Simulation summary

r²SCAN gives ZrHf2C3 (I4/mmm) (fixed Hf2TiC3 cell) a density of states within about 0.2 eV of the Fermi level of 0.117 states/eV per atom.

GFN1-xTB (tight binding) predicts that ordered MoS0.5Se1.5 (P3m1) (-1.5% biaxial strain parallel to (0001)) (remark: doubtful: it relaxed to a cell whose proportions differ from the given one's by over 8%) has a volume of 19.1 Å³/atom.